First-principles data

NiSnF6 [R-3], -3% uniaxial strain along [0001]
functional: HSE06
wavenumber of the lowest-lying optical phonon at the Brillouin zone centre (negative if imaginary): 92.54 cm⁻¹

Na2CaCl4 [Cmmm]
functional: LAK
formation energy from the elements: -2.42 eV/atom

La2Ru2SiGe [Imma]
functional: PET-OMAD-S (machine-learned potential)
B0: 82 GPa

CaCuSb [P6_3/mmc]
functional: PBEsol
formation energy from the elements: -0.68 eV/atom

In2Te [P-3m1]
functional: HSE06
average volume per atom: 31.5 Å³/atom

Sr2MgAu [R3m]
functional: r²SCAN
near-Fermi-level density of states (DOS, window half-width ≈ 0.2 eV): 0.696 states/eV per atom
average electron speed at the Fermi level: 4.921 10⁵ m/s
intraband plasma frequency ωp (isotropic average): 4.043 eV
intraband plasma energy for polarisation parallel to the basal plane: 4.117 eV
c-axis Drude plasma frequency: 3.889 eV
(ρλ)_avg over directions: 18.77 10⁻¹⁶ Ω m²

RbLiTeF6 [P312]
functional: PBEsol
remark: without LO-TO splitting
highest Γ-point phonon frequency: 504 cm⁻¹

PtTe [R-3m], +1.6% biaxial strain in the (0001) plane, other dimensions held
functional: LDA (VWN)
near-Fermi-level density of states (DOS, window half-width ≈ 0.2 eV): 0.475 states/eV per atom
average electron speed at the Fermi level: 7.691 10⁵ m/s

pyrite-type GeN2 [Pa-3], +1.5% biaxial strain in the (001) plane
functional: SevenNet-l3i5+D3(BJ) (machine-learned potential)
E_strained − E_unstrained: 6.206 meV/atom
half-trace of the in-plane stress tensor (compression negative): 7.207 GPa

D022 TaPd3 [I4/mmm], +3% biaxial strain in the (001) plane, other dimensions held
functional: r²SCAN
calculated band-gap energy: 0.00 eV

ScNaF4 [P4/mmm]
functional: r²SCAN
static dielectric constant κ: 11.6

CuPd2In [Fm-3m]
functional: r²SCAN
remark: without LO-TO splitting
highest Γ-point phonon frequency: 186 cm⁻¹

2H-YCuO2 [P6_3/mmc], at 5 GPa
functional: AM05
average volume per atom: 14.6 Å³/atom

Zr2Cu3 [P4/nmm]
functional: MACE-MPA-0 (machine-learned potential)
B0: 113 GPa

silver metaborate [I-42d]
functional: r2SCAN+rVV10
conduction-band effective mass: 0.48 m_e

VRu2Zn [P4/mmm], ε_[110] = -1%, uniaxial
functional: r²SCAN
near-Fermi-level density of states (DOS, window half-width ≈ 0.2 eV): 0.636 states/eV per atom
average electron speed at the Fermi level: 3.742 10⁵ m/s
E_strained − E_unstrained: 1.226 meV/atom
uniaxial stress (tension positive): -2.975 GPa

Ca2BiI [R-3m]
functional: LDA
average volume per atom: 32.6 Å³/atom

Hf5Pt3 [P-4m2], on the lattice of Ti5Pt3
functional: r²SCAN
remark: without LO-TO splitting
highest Γ-point phonon frequency: 277 cm⁻¹

Sc2GeC [P6_3/mmc]
functional: MACE-MPA-0 (machine-learned potential)
formation energy from the elements: -0.67 eV/atom

Ti2Ni5Pd [I4/mmm]
functional: PET-OMat-S (machine-learned potential)
average volume per atom: 12.3 Å³/atom

Sr2TiRuO6 [I4/m], at 20 GPa
functional: r²SCAN
change in cell volume: -8.382 %

CaNbNO2 [P4mm]
functional: PBEsol
static dielectric constant κ: 22.7

Fe8B3C [P422]
functional: PBEsol
net magnetic moment μ: 1.11 Bohr magnetons per atom

CsScSe2 [R3m]
functional: PET-OMat-S (machine-learned potential)
formation energy from the elements: -1.56 eV/atom

MgGa2Te4 [I-4]
functional: PBEsol
elastic stiffness c44: 23.64 GPa
Poisson's ratio from the Hill-averaged bulk and shear moduli: 0.271
polycrystalline longitudinal sound velocity: 3.120 km/s
polycrystalline shear wave velocity: 1.750 km/s
θD^el: 183.8 K
hole conductivity effective mass (directional harmonic mean): 0.273 m_e

CdHg4Se2Te3 [I-4m2]
functional: HSE06
average volume per atom: 32.9 Å³/atom

CsLiZnSe2 [I-4m2]
functional: LDA
formation energy from the elements: -1.18 eV/atom

Hf3Bi [Pm-3n]
functional: PET-OMAD-S (machine-learned potential)
Voigt–Reuss–Hill shear modulus: 31.81 GPa
aggregate Young's modulus Y (VRH): 86.90 GPa
elastic stiffness c11: 210.2 GPa
elastic stiffness c12: 56.97 GPa
elastic stiffness c44: 15.99 GPa
Poisson's ratio from the Hill-averaged bulk and shear moduli: 0.366

YLuZnIn [I4/mmm]
functional: r2SCAN+rVV10+SOC
average volume per atom: 23.2 Å³/atom

Ba4SiGeO8 [Pmn2_1]
functional: r2SCAN+rVV10
remark: doubtful
hole conductivity effective mass (directional harmonic mean): 3.499 m_e

CaZnGe [F-43m]
functional: HSE12
remark: without LO-TO splitting
highest Γ-point phonon frequency: 225 cm⁻¹

NbGa3 [I4/mmm]
functional: r2SCAN+rVV10
near-Fermi-level density of states (DOS, window half-width ≈ 0.2 eV): 0.135 states/eV per atom